Computed values

Q: What does PBEsol ΔSCF on r2SCAN geometries give for the C interstitial neighboring substitutional Bi in diamond cubic Si (No. 227) (charge +1, atom: Bi with 4 Si at 2.64 to 2.76 Å, part of the defect) (remark: such values missed their lab check, which had only other elements; one k-point can split like atoms by about 0.3 eV; the frozen core may make Bi's shifts too large)?
A: The Bi 4f binding energy minus that of bismuth substituting for silicon in charge state +1 is -0.08 eV.